Computed values

amorphous Si3N4 with 4.3 NH2 and 4.3 NH per 100 Å² of surface, HfCl4 adsorbed on a full inhibitor layer of acetic acid (bound by AcOH + NH2* → C2H3O2* + NH3; 4.3 per nm²), less one molecule per cell,, slab cell with a surface area of 1.16 nm² by transition-state theory on rev-vdW-DF2//r2SCAN+rVV10 (remark: not checked against measurements; one patch of a glass that a learned potential made; the slab has a lower form; with estimated vibrations) -> Arrhenius activation energy for molecular desorption (250 °C) 1.75 eV, log10 k_des (k_des in s⁻¹) for desorption of the intact molecule at 150 °C -3.8, log10 k_des (k_des in s⁻¹) for desorption of the intact molecule at 250 °C 0.2, log10 k_des (k_des in s⁻¹) for desorption of the intact molecule at 350 °C 2.9
molybdenum (Im-3m, #229), kink in the step along [001] on the (110) surface, no reconstruction, (10 5 -1) vicinal surface with 6.6 Å wide terraces and a kink-kink distance of 7.8 Å, average for 11-fold coordinated Mo atoms (neighbors within 3.25 Å) by GGA-PBEsol -> outward displacement from the bulk position normal to the vicinal surface -0.04 Å, mean bond strain with respect to the bulk crystal -0.3 %, mean energy of the filled d states (EF set to zero) -2.27 eV
non-crystalline HfO2 with 6.7 surface OH groups per square nanometer, reaction [C4H10N]* + Hf(NMe2)4 → NMe2* + [C4H10N]Hf(NMe2)3 (Hf(NMe2)4 = tetrakis(dimethylamido)hafnium) at a full inhibitor layer of butylamine (bound by BuNH2 + OH* → C4H10N* + H2O; 4.2 per nm²), less one molecule per cell,, A = 1.19 nm², P = 10 Pa by transition-state theory on r2SCAN+rVV10 (remark: not checked against measurements; from a constrained structure, not a true saddle; in the adsorbed product the ligand only bridges to the surface; one patch of a glass that a learned potential made; the constraint may raise the top; the products lie above the transition state; with estimated vibrations) -> log₁₀ of the net reaction rate per surface site (s⁻¹) at 150 °C, side reactions ignored -9.3, log₁₀ of the net reaction rate per surface site (s⁻¹) at 250 °C, side reactions ignored -9.0, log₁₀ of the net reaction rate per surface site (s⁻¹) at 350 °C, side reactions ignored -8.8
electron-induced loss of a singly charged hydrogen cation from gas-phase Si2H5Cl leaving neutral SiH3SiHCl and 2 free electrons, parent molecule: chlorodisilane by r2SCAN-D4//ωB97X-D3(BJ) (remark: not checked against measurements) -> thermodynamic threshold energy at 0 K 17.17 eV
polar o-Hf0.5Zr0.5O2 with 6.25% of the cations replaced by Lu and 1.56% of the O sites left vacant as compensation, (111) epitaxial film, 0% biaxial strain, alloy modeled by one Hf15Zr15Lu2O63 SQS by r²SCAN (remark: not checked against measurements) -> unit-cell parameter a 5.266 Å, b 5.063 Å, c-axis lattice parameter 5.108 Å
gaseous AuCl(N2), name: chloro(dinitrogen)gold by ωB97M-V//ωB97X-D3(BJ) -> energy change of the cation on relaxation from the neutral geometry -0.02 eV, anion relaxation energy, E(relaxed) − E(at neutral geometry), for an anion in loosely bound fragments -0.93 eV
magnesium aluminum oxide spinel (Fd-3m, #227), lanthanum on the aluminum site (LaAl) by r²SCAN (remark: this charge state isn't settled) -> Bader charge of the La atom in charge state -1 1.59 e
one H2O molecule on free-standing monolayer h-BN with a six-atom hole (one ring) whose 6 rim atoms each carry one H, at the transition state for passing through by r2SCAN+rVV10 (remark: within the noise) -> magnitude of the imaginary frequency along the path for a fixed sheet 79 1/cm
clean C54-TiSi2(001), surface Ti atom (bonded to H and 8 Si, and to C of the adsorbate; level with the adsorbate-free surface's top heavy atom; one of 2 alike) beside intact adsorbed GaEt3, adsorbed at an areal density of 0.64/nm² by RPBE ΔSCF on r2SCAN+rVV10 geometries (remark: its lab check passed, but had no case like this; the thin slab distorts; the surface is metastable, as it has a lower form; its calibration, in a metal, may not carry over; at best metastable, as a reacted form is lower) -> binding energy of the Ti 2p3/2 photoemission line (zero at the Fermi level, calibrated using one measured line) 453.83 eV
an isolated pair of neutral La and Hf atoms, lowest electronic state found, spin-unrestricted by scalar-relativistic PBE0 (remark: unlike r2SCAN's) -> net number of unpaired electrons at 0.7 Å 3
amorphous In-Ga oxide (In:Ga = 3:1), O atom (bonded to 3 In and 1 Ga; 3.98 Å from the defect) at interstitial H (charge -1; as a hydroxyl; nearest metals In at 2.6 Å, Ga at 2.6 Å, In at 2.8 Å, In at 2.8 Å and In at 3.1 Å) by HSE06 on r2SCAN geometries (remark: such values missed their lab check; a learned potential made the glass; it may ionize in a larger cell; metals trap two of the electrons, and in HSE06 such forms are almost never as stable as charge +1; includes a lasting rearrangement of the glass) -> ¹⁷O QCC (C_Q) 4.05 MHz
gas-phase dissociation Zr(MeCp)Me → ZrMe + MeCp by r2SCAN-D4//ωB97X-D3(BJ) (remark: not checked against measurements; a ground state's spin is unsure) -> bond strength (BDE, 0 K) 4.40 eV
gaseous Ru(C2Me2)(CO)3, name: (2-butyne)tricarbonylruthenium by ωB97M-V//ωB97X-D3(BJ) (remark: not checked against measurements) -> IP_vert 8.54 eV, vertical EA 0.64 eV, adiabatic electron affinity 1.14 eV, anion vertical electron detachment energy (VEDE) 1.57 eV
Al at the Σ11 (332)[1-10] symmetric tilt grain boundary in fcc Cu, most stable site, one solute atom per 1.20 nm² by r²SCAN -> distance between the aluminum solute and its closest copper neighbor 2.52 Å, Bader charge of the aluminum solute 1.53 e, volume of the Voronoi polyhedron around the Al solute 13.2 Å^3
clean Ru(10-10), reaction MoO2Cl2 → MoOCl2* + O*, slab cell with a surface area of 0.92 nm² by r2SCAN+rVV10 (remark: r2SCAN+rVV10's magnetism here may be an artefact) -> Bader atomic charge of the Mo atom taking part in the reaction, at the transition state 1.55 e, Bader atomic charge of the O atom taking part in the reaction, at the transition state -0.95 e
non-crystalline Al2O3 with 7.2 surface OH groups per square nanometer, inhibitor layer of pyrrole (bound by pyrrole + OH* → C4H4N* + H2O), slab cell with a surface area of 1.11 nm² by ωB97M-V//r2SCAN+rVV10 (remark: r2SCAN+rVV10 missed its lab check on layers' densities and losses; one patch of a glass that a learned potential made; sensitive to the site; the slab has a lower form; this layer may not form) -> areal density at saturation (limit: no sites left, or further molecules bound more than 0.6 eV less strongly than the first) 2.7 molecules per nm²